{"compound": "cubic Y2O3", "space_group": "Ia-3", "system": "F_O–Si_Y, in its lowest form at each charge", "method": "HSE06", "remark": "not checked against measurements", "P_min (q = 0), lowest principal value of the elastic dipole tensor Pij (P > 0 for expansion) [eV]": -9.0, "middle principal value of the elastic dipole tensor Pij at q = 0 (positive = expands the crystal) [eV]": -4.7, "largest principal value of the elastic dipole tensor in charge state 0 (positive for lattice expansion) [eV]": 8.6}
{"compound": "corundum (Al2O3)", "system": "Mg_Al–Mg_Al, in its lowest form at each charge", "method": "DD-r2SCAN", "remark": "the supercell may bias an open shell's anisotropy; not checked against measurements", "P_min (q = 0), lowest principal value of the elastic dipole tensor Pij (P > 0 for expansion) [eV]": 9.5, "middle principal value of the elastic dipole tensor Pij at q = 0 (positive = expands the crystal) [eV]": 20.1, "largest principal value of the elastic dipole tensor in charge state 0 (positive for lattice expansion) [eV]": 22.9}
{"compound": "3C-SiC", "space_group": "F-43m", "system": "B on Si's site next to a vacancy of Si, in its lowest form at each charge", "method": "r²SCAN", "remark": "the spin is unsure; not checked against measurements", "algebraically smallest eigenvalue of Pij, the elastic dipole tensor, in the -1 charge state with EF at the valence-band edge (positive if the crystal expands) [eV]": -6.1, "elastic dipole tensor, middle principal component, q = -1, EF at VBM, positive if the defect expands the lattice [eV]": -3.8, "largest eigenvalue of the defect force-dipole tensor at charge -1, with the Fermi level at the valence band edge (positive when the defect expands the lattice) [eV]": -3.6}
{"compound": "diamond (C)", "system": "Be_C–Mg_C, in its lowest form at each charge", "method": "DD-r2SCAN", "P_min (q = 0), lowest principal value of the elastic dipole tensor Pij (P > 0 for expansion) [eV]": 23.2, "middle principal value of the elastic dipole tensor Pij at q = 0 (positive = expands the crystal) [eV]": 34.3, "largest principal value of the elastic dipole tensor in charge state 0 (positive for lattice expansion) [eV]": 34.3}
{"compound": "rhombohedral perovskite LaAlO3", "system": "Hf_Al–Sr_La, in its lowest form at each charge", "method": "HSEsol", "remark": "rough, as the host's stress is far from linear; the supercell may bias an open shell's anisotropy; not checked against measurements", "algebraically smallest eigenvalue of Pij, the elastic dipole tensor, in the +1 charge state with EF at the valence-band edge (positive if the crystal expands) [eV]": 17.6, "elastic dipole tensor, middle principal component, q = +1, EF at VBM, positive if the defect expands the lattice [eV]": 21.6, "largest eigenvalue of the defect force-dipole tensor at charge +1, with the Fermi level at the valence band edge (positive when the defect expands the lattice) [eV]": 24.5}
{"compound": "alpha-quartz SiO2", "space_group": "P3221", "system": "C_Si–Ge_Si, in its lowest form at each charge", "method": "HSE06", "remark": "not checked against measurements", "P_min (q = 0), lowest principal value of the elastic dipole tensor Pij (P > 0 for expansion) [eV]": -9.8, "middle principal value of the elastic dipole tensor Pij at q = 0 (positive = expands the crystal) [eV]": -7.3, "largest principal value of the elastic dipole tensor in charge state 0 (positive for lattice expansion) [eV]": -3.1}
{"compound": "ordered Hf0.5Zr0.5O2", "space_group": "Pc", "system": "La_Hf–La_Zr, an ordered alloy, in its lowest form at each charge", "method": "DD-r2SCAN", "remark": "not checked against measurements", "P_min (q = 0), lowest principal value of the elastic dipole tensor Pij (P > 0 for expansion) [eV]": 32.3, "middle principal value of the elastic dipole tensor Pij at q = 0 (positive = expands the crystal) [eV]": 41.8, "largest principal value of the elastic dipole tensor in charge state 0 (positive for lattice expansion) [eV]": 49.5}
{"compound": "m-HfO2", "system": "Ca_Hf–Ti_Hf, in its lowest form at each charge", "method": "DD-r2SCAN", "remark": "the pair may not be bound; the supercell may bias an open shell's anisotropy; not checked against measurements", "algebraically smallest eigenvalue of Pij, the elastic dipole tensor, in the -3 charge state with EF at the valence-band edge (positive if the crystal expands) [eV]": 7.6, "elastic dipole tensor, middle principal component, q = -3, EF at VBM, positive if the defect expands the lattice [eV]": 9.2, "largest eigenvalue of the defect force-dipole tensor at charge -3, with the Fermi level at the valence band edge (positive when the defect expands the lattice) [eV]": 21.9}
{"compound": "zinc blende GaP", "system": "Rh_Ga, in its lowest form at each charge", "method": "HSE06", "remark": "not checked against measurements", "algebraically smallest eigenvalue of Pij, the elastic dipole tensor, in the +1 charge state with EF at the valence-band edge (positive if the crystal expands) [eV]": -4.5, "elastic dipole tensor, middle principal component, q = +1, EF at VBM, positive if the defect expands the lattice [eV]": -4.0, "largest eigenvalue of the defect force-dipole tensor at charge +1, with the Fermi level at the valence band edge (positive when the defect expands the lattice) [eV]": 2.5}
{"compound": "α-GaN", "system": "Be_Ga–P_N, in its lowest form at each charge", "method": "HSE06", "remark": "not checked against measurements", "algebraically smallest eigenvalue of Pij, the elastic dipole tensor, in the +1 charge state with EF at the valence-band edge (positive if the crystal expands) [eV]": -3.2, "elastic dipole tensor, middle principal component, q = +1, EF at VBM, positive if the defect expands the lattice [eV]": 11.5, "largest eigenvalue of the defect force-dipole tensor at charge +1, with the Fermi level at the valence band edge (positive when the defect expands the lattice) [eV]": 18.3}
{"compound": "wurtzite AlN", "space_group": "P63mc", "system": "Mg_Al–Zr_Al, in its lowest form at each charge", "method": "HSE06", "remark": "not checked against measurements", "P_min (q = 0), lowest principal value of the elastic dipole tensor Pij (P > 0 for expansion) [eV]": 10.3, "middle principal value of the elastic dipole tensor Pij at q = 0 (positive = expands the crystal) [eV]": 19.7, "largest principal value of the elastic dipole tensor in charge state 0 (positive for lattice expansion) [eV]": 21.0}
{"compound": "diamond cubic Si", "system": "Al_Si–Zn_Si, in its lowest form at each charge", "method": "r²SCAN", "P_min (q = 0), lowest principal value of the elastic dipole tensor Pij (P > 0 for expansion) [eV]": -3.2, "middle principal value of the elastic dipole tensor Pij at q = 0 (positive = expands the crystal) [eV]": 5.0, "largest principal value of the elastic dipole tensor in charge state 0 (positive for lattice expansion) [eV]": 11.6}
{"compound": "diamond-cubic Ge", "space_group": "Fd-3m", "system": "Si_Ge–F_i, in its lowest form at each charge", "method": "HSE06", "algebraically smallest eigenvalue of Pij, the elastic dipole tensor, in the +1 charge state with EF at the valence-band edge (positive if the crystal expands) [eV]": 2.9, "elastic dipole tensor, middle principal component, q = +1, EF at VBM, positive if the defect expands the lattice [eV]": 2.9, "largest eigenvalue of the defect force-dipole tensor at charge +1, with the Fermi level at the valence band edge (positive when the defect expands the lattice) [eV]": 14.6}
{"compound": "monoclinic Ga2O3", "system": "Zn_Ga–Zr_Ga, in its lowest form at each charge", "method": "HSE06", "remark": "not checked against measurements", "P_min (q = 0), lowest principal value of the elastic dipole tensor Pij (P > 0 for expansion) [eV]": 12.6, "middle principal value of the elastic dipole tensor Pij at q = 0 (positive = expands the crystal) [eV]": 14.4, "largest principal value of the elastic dipole tensor in charge state 0 (positive for lattice expansion) [eV]": 14.6}
{"compound": "CuAu-type In0.5Ga0.5As", "system": "Sc_Ga, an ordered alloy, in its lowest form at each charge", "method": "r²SCAN", "remark": "not checked against measurements", "P_min (q = 0), lowest principal value of the elastic dipole tensor Pij (P > 0 for expansion) [eV]": 3.2, "middle principal value of the elastic dipole tensor Pij at q = 0 (positive = expands the crystal) [eV]": 5.2, "largest principal value of the elastic dipole tensor in charge state 0 (positive for lattice expansion) [eV]": 5.2}
{"compound": "zircon-type ZrSiO4", "system": "N_O–V_O, in the lowest form on its migration path", "method": "HSE06", "remark": "a rival form or path lies close; not checked against measurements", "algebraically smallest eigenvalue of Pij, the elastic dipole tensor, in the -1 charge state with EF at the valence-band edge (positive if the crystal expands) [eV]": -3.0, "elastic dipole tensor, middle principal component, q = -1, EF at VBM, positive if the defect expands the lattice [eV]": 0.1, "largest eigenvalue of the defect force-dipole tensor at charge -1, with the Fermi level at the valence band edge (positive when the defect expands the lattice) [eV]": 0.9}
{"compound": "rutile SnO2", "space_group": "P42/mnm", "system": "Mo_Sn, in its lowest form at each charge", "method": "r²SCAN", "remark": "the supercell may bias an open shell's anisotropy; not checked against measurements", "algebraically smallest eigenvalue of Pij, the elastic dipole tensor, in the +1 charge state with EF at the valence-band edge (positive if the crystal expands) [eV]": -6.8, "elastic dipole tensor, middle principal component, q = +1, EF at VBM, positive if the defect expands the lattice [eV]": -4.4, "largest eigenvalue of the defect force-dipole tensor at charge +1, with the Fermi level at the valence band edge (positive when the defect expands the lattice) [eV]": -3.4}
{"compound": "rutile GeO2", "space_group": "P42/mnm", "system": "Ta_Ge, in its lowest form at each charge", "method": "r²SCAN", "remark": "the supercell may bias an open shell's anisotropy; not checked against measurements", "P_min (q = 0), lowest principal value of the elastic dipole tensor Pij (P > 0 for expansion) [eV]": 7.0, "middle principal value of the elastic dipole tensor Pij at q = 0 (positive = expands the crystal) [eV]": 14.6, "largest principal value of the elastic dipole tensor in charge state 0 (positive for lattice expansion) [eV]": 22.0}
{"compound": "monoclinic ZrO2", "space_group": "P21/c", "system": "F on O's site next to Ti on Zr's site, in its lowest form at each charge", "method": "r²SCAN", "remark": "the supercell may bias an open shell's anisotropy; not checked against measurements", "algebraically smallest eigenvalue of Pij, the elastic dipole tensor, in the -1 charge state with EF at the valence-band edge (positive if the crystal expands) [eV]": -3.0, "elastic dipole tensor, middle principal component, q = -1, EF at VBM, positive if the defect expands the lattice [eV]": -2.6, "largest eigenvalue of the defect force-dipole tensor at charge -1, with the Fermi level at the valence band edge (positive when the defect expands the lattice) [eV]": 3.9}
{"compound": "bixbyite In2O3", "system": "Mo_In–O_i, in its lowest form at each charge", "method": "DD-r2SCAN", "remark": "not checked against measurements", "algebraically smallest eigenvalue of Pij, the elastic dipole tensor, in the +3 charge state with EF at the valence-band edge (positive if the crystal expands) [eV]": 3.9, "elastic dipole tensor, middle principal component, q = +3, EF at VBM, positive if the defect expands the lattice [eV]": 7.4, "largest eigenvalue of the defect force-dipole tensor at charge +3, with the Fermi level at the valence band edge (positive when the defect expands the lattice) [eV]": 10.9}
{"compound": "ZnTe", "space_group": "F-43m", "system": "V_Zn, in its lowest form at each charge", "method": "r²SCAN", "remark": "the spin is unsure; not checked against measurements", "P_min (q = 0), lowest principal value of the elastic dipole tensor Pij (P > 0 for expansion) [eV]": -5.0, "middle principal value of the elastic dipole tensor Pij at q = 0 (positive = expands the crystal) [eV]": 1.2, "largest principal value of the elastic dipole tensor in charge state 0 (positive for lattice expansion) [eV]": 2.8}
{"compound": "c-BN", "system": "Mn_i, in the lowest form on its migration path", "method": "r²SCAN", "remark": "a rival form or path lies close; not checked against measurements", "algebraically smallest eigenvalue of Pij, the elastic dipole tensor, in the +2 charge state with EF at the valence-band edge (positive if the crystal expands) [eV]": 22.3, "elastic dipole tensor, middle principal component, q = +2, EF at VBM, positive if the defect expands the lattice [eV]": 22.3, "largest eigenvalue of the defect force-dipole tensor at charge +2, with the Fermi level at the valence band edge (positive when the defect expands the lattice) [eV]": 66.7}
{"compound": "bixbyite Sc2O3", "system": "Al_Sc–V_O, in its lowest form at each charge", "method": "HSE06", "remark": "not checked against measurements", "algebraically smallest eigenvalue of Pij, the elastic dipole tensor, in the +2 charge state with EF at the valence-band edge (positive if the crystal expands) [eV]": -10.6, "elastic dipole tensor, middle principal component, q = +2, EF at VBM, positive if the defect expands the lattice [eV]": -6.1, "largest eigenvalue of the defect force-dipole tensor at charge +2, with the Fermi level at the valence band edge (positive when the defect expands the lattice) [eV]": -0.4}
{"compound": "α-Ti", "space_group": "P63/mmc", "system": "Nb on Ti's site next to a vacancy of Ti, in the lowest form on its migration path", "method": "r²SCAN", "remark": "a rival form or path lies close; the same calculation in PBEsol missed its lab check", "P_min, lowest principal value of the elastic dipole tensor Pij (P > 0 for expansion) [eV]": -5.1, "median of the three elastic dipole tensor eigenvalues (positive when the crystal tends to expand) [eV]": -4.2, "largest principal value of the elastic dipole tensor (positive for lattice expansion) [eV]": -3.1}
{"compound": "cubic BAs", "space_group": "F-43m", "system": "Be on B's site next to a vacancy of B, in its lowest form at each charge", "method": "DD-r2SCAN", "remark": "the spin is unsure; the pair may not be bound; not checked against measurements", "algebraically smallest eigenvalue of Pij, the elastic dipole tensor, in the -2 charge state with EF at the valence-band edge (positive if the crystal expands) [eV]": -15.5, "elastic dipole tensor, middle principal component, q = -2, EF at VBM, positive if the defect expands the lattice [eV]": 10.5, "largest eigenvalue of the defect force-dipole tensor at charge -2, with the Fermi level at the valence band edge (positive when the defect expands the lattice) [eV]": 11.1}
{"compound": "wurtzite ZnO", "space_group": "P63mc", "system": "In on Zn's site next to a vacancy of Zn, in its lowest form at each charge", "method": "DD-r2SCAN", "remark": "not checked against measurements", "algebraically smallest eigenvalue of Pij, the elastic dipole tensor, in the -1 charge state with EF at the valence-band edge (positive if the crystal expands) [eV]": -2.1, "elastic dipole tensor, middle principal component, q = -1, EF at VBM, positive if the defect expands the lattice [eV]": 6.6, "largest eigenvalue of the defect force-dipole tensor at charge -1, with the Fermi level at the valence band edge (positive when the defect expands the lattice) [eV]": 6.8}
{"compound": "HfSiO4", "space_group": "I41/amd", "system": "interstitial C, in the lowest form on its migration path", "method": "r²SCAN", "remark": "a rival form or path lies close; not checked against measurements", "algebraically smallest eigenvalue of Pij, the elastic dipole tensor, in the +4 charge state with EF at the valence-band edge (positive if the crystal expands) [eV]": 8.6, "elastic dipole tensor, middle principal component, q = +4, EF at VBM, positive if the defect expands the lattice [eV]": 12.9, "largest eigenvalue of the defect force-dipole tensor at charge +4, with the Fermi level at the valence band edge (positive when the defect expands the lattice) [eV]": 22.2}
{"compound": "zinc blende GaAs", "system": "Pt_Ga, in its lowest form at each charge", "method": "HSE06", "remark": "the spin is unsure", "algebraically smallest eigenvalue of Pij, the elastic dipole tensor, in the +1 charge state with EF at the valence-band edge (positive if the crystal expands) [eV]": -3.7, "elastic dipole tensor, middle principal component, q = +1, EF at VBM, positive if the defect expands the lattice [eV]": -3.7, "largest eigenvalue of the defect force-dipole tensor at charge +1, with the Fermi level at the valence band edge (positive when the defect expands the lattice) [eV]": 6.2}
{"compound": "sinoite (Si2N2O)", "system": "He_i, in the lowest form on its migration path", "method": "HSE06", "remark": "not checked against measurements", "P_min (q = 0), lowest principal value of the elastic dipole tensor Pij (P > 0 for expansion) [eV]": 2.2, "middle principal value of the elastic dipole tensor Pij at q = 0 (positive = expands the crystal) [eV]": 2.4, "largest principal value of the elastic dipole tensor in charge state 0 (positive for lattice expansion) [eV]": 3.7}
{"compound": "zinc blende ZnS", "system": "Al_Zn–V_Zn, in its lowest form at each charge", "method": "HSE06", "remark": "not checked against measurements", "algebraically smallest eigenvalue of Pij, the elastic dipole tensor, in the -1 charge state with EF at the valence-band edge (positive if the crystal expands) [eV]": -4.3, "elastic dipole tensor, middle principal component, q = -1, EF at VBM, positive if the defect expands the lattice [eV]": -4.1, "largest eigenvalue of the defect force-dipole tensor at charge -1, with the Fermi level at the valence band edge (positive when the defect expands the lattice) [eV]": -3.5}
{"compound": "beta-Si3N4", "space_group": "P63/m", "system": "C on N's site next to Mg on Si's site, in its lowest form at each charge", "method": "r²SCAN", "remark": "the supercell may bias an open shell's anisotropy; not checked against measurements", "P_min (q = 0), lowest principal value of the elastic dipole tensor Pij (P > 0 for expansion) [eV]": 3.7, "middle principal value of the elastic dipole tensor Pij at q = 0 (positive = expands the crystal) [eV]": 16.5, "largest principal value of the elastic dipole tensor in charge state 0 (positive for lattice expansion) [eV]": 24.7}